Calculated properties

amorphous InGaZnO4 of low density (5.53 g/cm³), 19 O atoms (those within 4 Å of the defect) at an O vacancy holding one H (charge -1; as H on metal; the missing O was bonded to 3 In and 1 Ga; nearest metals Zn at 1.4 Å, In at 1.8 Å, In at 2.3 Å, Ga at 3.0 Å and Ga at 3.5 Å) | r²SCAN (remark: not checked against measurements; a learned potential made the glass; metals trap two of the electrons, and in HSE06 such forms are almost never as stable as charge +1; includes a lasting rearrangement of the glass; without the cell's charged background, about 0.2 eV higher per unit of positive charge) | mean initial-state ΔEB(O 1s) relative to the same atoms with no defect: -0.01 eV